Crystal  Space group  System  Method  Result
francium indium oxide (FrInO<sub>2</sub>)  I-42d, No. 122  uniaxial strain ε = -2% along [100]  SCAN+rVV10  calculated direct gap E<sub>g</sub>,dir 2.233 eV
intermetallic NbV<sub>2</sub>Pd<sub>3</sub>  P4/mmm, No. 123  -  r²SCAN  product of resistivity and electron mean free path along the c direction 8.162 10⁻¹⁶ Ω m²